{"compound": "Ru(0001) surface with a monolayer of hydrogen adsorbed at fcc hollow sites", "system": "surface Ru atom (bonded to 2 H and 9 Ru, and to Cl of the adsorbate; level with the adsorbate-free surface's top heavy atom) beside reacted ClF3 (split into ClF2 (on Ru) and F (on Ru)), surface coverage 0.99 nm⁻²", "method": "r2SCAN ΔSCF on r2SCAN+rVV10 geometries", "remark": "its lab check passed, but had no case like this; other products may be lower", "Ru 3d5/2 binding energy (referenced to the Fermi level, calibrated to one measured line) [eV]": 279.82, "ruthenium 3d5/2 core-electron binding energy shift (ΔCEBE) from the same level in the substrate [eV]": -0.17, "Ru 3d5/2 XPS shift due to initial-state effects, measured from the substrate's own peak [eV]": -0.12, "final-state component of the Ru 3d5/2 CLS (referenced to the substrate line) [eV]": -0.05}